Simulation summary

crystal  symmetry  functional  remark  magnetic moment [μB per atom]
Ag2CaGeS4  I222  DFT (r2SCAN)  -  0.0
RbTiIO6  P312  DFT (r2SCAN)  -  0.0
intermetallic YbNiGa4  Cmcm  DFT (r2SCAN)  -  0.0
lithium calcium aluminum silicide LiCaAl2Si2  P6_3/mmc  DFT-PBEsol  -  0.0
InBO3  R32  optB86b-vdW  -  0.0
MgGeTeO6  P312  hybrid DFT (HSE06)  -  0.0
LiYW2O8 (lithium yttrium tungstate)  I-4  DFT (r2SCAN)  -  0.0
intermetallic PrPd4Ag5  P4/mmm  DFT (r2SCAN)  4f moments left out  0.0
intermetallic MoZn9  R-3m  DFT-PBEsol  -  0.0
intermetallic CaPbSn  R3m  DFT (r2SCAN)  -  0.0
lithium zinc indium phosphide Li2Zn2In3P5  I-4m2  r2SCAN+rVV10  -  0.0
barium copper arsenide BaCuAs  P6_3/mmc  hybrid DFT (HSE06)  -  0.0
tin tantalum sulfide Sn3TaS8  P-3m1  DFT-PBEsol  -  0.0
intermetallic LiGaAl  Cmmm  DFT (r2SCAN)  -  0.0
(HF)2(NF3)  Cm  r2SCAN+D3  -  0.0
potassium calcium iridium hydride KCaIrH6  P3m1  DFT (r2SCAN)  -  0.0
CuSe (copper monoselenide)  P4/nmm  DFT (r2SCAN)  -  0.0
GaSi2P  Pmm2  DFT (r2SCAN)  -  0.0
LaNbN2S  P4mm  DFT-PBE  -  0.0
sodium iridium oxide NaIrO3  R-3c  DFT (r2SCAN)  the magnetic order is undecided  0.0
NbMoSi4  P4/mmm  DFT (r2SCAN)  -  0.0
sodium niobium sulfide Na3NbS4  I-42m  DFT (r2SCAN)  -  0.0
Pd2HgPb2Bi  Fmm2  DFT (r2SCAN)  -  0.0
SrSn3F8  P4mm  r2SCAN+rVV10  -  0.0
magnesium nickel silicide MgNi2Si  Fm-3m  DFT (r2SCAN)  -  0.0
magnesium cadmium arsenide Mg2CdAs2  I-42d  r2SCAN+rVV10  -  0.0
intermetallic Li2HgSn  P4/mmm  DFT (LDA)  -  0.0
palladium cadmium silicide Pd5Cd4Si  P4/mmm  DFT (r2SCAN)  -  0.0
potassium platinum hydride K2PtH4  P4_2/mnm  r2SCAN+rVV10  -  0.0
V4AlGeC2  Pmma  DFT (r2SCAN)  -  0.0
CaSi(BO3)2  R-3  DFT (r2SCAN)  -  0.0
intermetallic K2Au3Tl  P6_3/mmc  DFT-PBEsol  -  0.0